ordered In<sub>0.25</sub>Al<sub>0.75</sub>P in P-4m2, pressurized to 2 GPa by r²SCAN → lattice constant a 3.912 Å, cell length c 11.08 Å, ρ<sub>calc</sub> 3.130 g/cc, mean nearest-neighbor separation 2.377 Å, shortest In–neighbor distance in the first coordination shell 2.505 Å, maximum distance from In to its first-shell neighbors 2.505 Å
Cr1 Ta5 in P4/mmm by PBEsol → atomic volume 17 A^3/atom
half-Heusler LuNiBi in F-43m by HSE06 → calculated lowest direct band-gap energy E<sub>dir</sub> 0.925 eV
C4 Hf1 Nb1 Si2 in P3m1 by PBEsol → min. optical phonon freq. at Γ (imag. as negative) 49.61 1/cm
Li1 N1 S1 Sr2 in P4/mmm, at the lattice parameters of LiCa<sub>2</sub>NS by rMGGAC (remark: doubtful: so small a gap may close between the k-points) → energy at which optical absorption first reaches 10 per micrometre 2.506 eV, spectral reflectance at 589 nm 19.49 %, refractive index at 589 nm 2.546, imaginary part of the refractive index at 589 nm 0.274, refractive index at 193 nm 2.032, imaginary part of the refractive index at 193 nm 1.171
F3 H2 P1 in Cmcm, pressurized to 2 GPa by optPBE-vdW → atomic volume 10 A^3/atom
As1 Nb1 Ti1 in P4/nmm by PET-OMAD-S (machine-learned potential) → ΔH<sub>f</sub> -0.7 eV atom⁻¹
Al1 Ca3 Ga2 Nb1 O14 Si2 in C2, ε = +1% along [100], all other strain components zero by PBEsol → strain energy E<sub>s</sub> 0.566 meV atom⁻¹, uniaxial tensile stress (negative in compression) 1.496 GPa
As1 Ca4 Cs1 P2 in P4/mmm by PBEsol → ΔH<sub>f</sub> -0.9 eV atom⁻¹
Ag1 Cu1 Ga2 O4 in P2/m by PBEsol → arithmetic mean of the Voigt and Reuss shear moduli 55.03 GPa, Hill Young's modulus E<sub>H</sub> 148.1 GPa, maximum zone-centre vibrational frequency of the computational cell 677.1 1/cm, energy of mixing ΔE<sub>mix</sub> (reference states: CuGaO<sub>2</sub> and AgGaO<sub>2</sub>, both in space group R-3m) 13.66 meV atom⁻¹, Hill-averaged Poisson ratio 0.346, polycrystalline longitudinal elastic wave velocity v<sub>l</sub> 5.860 km s⁻¹
Cs1 La1 O8 Se2 in P-3m1 by PBEsol → electron effective mass m* 0.80 mₑ
VCrNbC3 in C2 by PBEsol → lattice constant a 5.208 Å, b 8.891 Å, cell length c 2.999 Å, ρ<sub>calc</sub> 6.785 g/cc, mean nearest-neighbor separation 2.069 Å, average distance between Cr and its 6 nearest neighbours 2.093 Å
ordered ZrSi<sub>0.5</sub>Ge<sub>0.5</sub>O<sub>4</sub> in I-4m2 by r²SCAN → min. optical phonon freq. at Γ (imag. as negative) 122.6 1/cm, average high-frequency dielectric constant 4.013, n<sub>avg</sub> (long-wavelength limit, mean over directions) 2.003, optical birefringence (extraordinary minus ordinary) 0.070
B1 In3 N3 P1 in P3m1 by LDA → atomic volume 14 A^3/atom
ordered Y<sub>2</sub>Al<sub>0.5</sub>Ga<sub>0.5</sub>Si<sub>2</sub> in C2/m by r2SCAN+D3(BJ) → ΔH<sub>f</sub> -0.8 eV atom⁻¹
ordered Sr<sub>1.5</sub>Ca<sub>0.5</sub>Si<sub>0.5</sub>Ge<sub>0.5</sub>O<sub>4</sub> in C2 by vdW-DF-cx (remark: doubtful: it includes the strain energy of another functional's geometry) → ΔH<sub>f</sub> -2.9 eV atom⁻¹
Ag1 Au3 Zn4 in R-3m, pressurized to 20 GPa by PBEsol → D(E) averaged from about 0.2 eV below to about 0.2 eV above E<sub>F</sub> 0.222 states/eV per atom
ordered GaP<sub>0.75</sub>Sb<sub>0.25</sub> in P-43m by PBEsol (remark: without LO-TO splitting) → ω<sub>max</sub>(Γ) 336 1/cm
magnesium antimonate in C2/m by LDA → electron effective mass m* 0.24 mₑ
Br4 Rb2 Se1 in I4/mmm, +1% (110) biaxial strain by DD-RSH-CAM → calculated lowest direct band-gap energy E<sub>dir</sub> 4.457 eV
Bi1 Ca1 Mg1 Sb1 Sr1 in Cmc2<sub>1</sub> by revTPSS (remark: doubtful: it includes the strain energy of another functional's geometry) → ΔH<sub>f</sub> -0.9 eV atom⁻¹
Rh1 Sr1 Zn1 in P4/nmm by r2SCAN+rVV10 → D(E) averaged from about 0.2 eV below to about 0.2 eV above E<sub>F</sub> 0.481 states/eV per atom
O7 Si2 Sr1 Ti1 in Cmcm by HSE06 → calculated lowest direct band-gap energy E<sub>dir</sub> 5.892 eV
Al1 La1 Pt2 Ti1 in I-4m2, at the lattice parameters of SrTiPt<sub>2</sub>Al by r²SCAN → phonon contribution to the basal-plane electrical resistivity at 300 K 60.19 uOhm cm, c-axis electron-phonon resistivity at 300 K 276.7 uOhm cm, λ<sub>ep</sub> 0.596, average distance an electron travels between collisions at 300 K 2.275 nm
Cd2 Mg3 Te6 Zn1 in P3m1 by HISS → calculated lowest direct band-gap energy E<sub>dir</sub> 2.271 eV
Hf3ZrB2S2 in P3m1 by WC → D(E) averaged from about 0.2 eV below to about 0.2 eV above E<sub>F</sub> 0.407 states/eV per atom
NiPdZn2As2 in P-4m2 by PET-OMat-S (machine-learned potential) → atomic volume 17 A^3/atom
Al8 Pd3 Pt1 in Pm-3m by EAM (force field) → maximum zone-centre vibrational frequency of the computational cell 275.4 1/cm, energy of mixing ΔE<sub>mix</sub> (reference states: PdAl<sub>2</sub> and PtAl<sub>2</sub>, both in space group Fm-3m) 12.51 meV atom⁻¹
ordered Cd<sub>2</sub>Ta<sub>0.5</sub>Nb<sub>0.5</sub>N<sub>3</sub> in C2 by HISS → min. optical phonon freq. at Γ (imag. as negative) 62.23 1/cm
As5 Sb1 Y3 Zr3 in Cm by r²SCAN → D(E) averaged from about 0.4 eV below to about 0.4 eV above E<sub>F</sub> 0.409 states/eV per atom, maximum zone-centre vibrational frequency of the computational cell 238.2 1/cm, energy of mixing ΔE<sub>mix</sub> (reference states: YZrSb<sub>2</sub> and YZrAs<sub>2</sub>, both in space group R-3m) 17.11 meV atom⁻¹
Hg3 Pb1 Se1 Te3 in R3m by PBE0 → calculated lowest direct band-gap energy E<sub>dir</sub> 0.766 eV
Al2 B2 La1 in P-3m1, at the lattice parameters of LaAl<sub>2</sub>C<sub>2</sub> by r²SCAN → intrinsic resistivity at 300 K 17 uOhm cm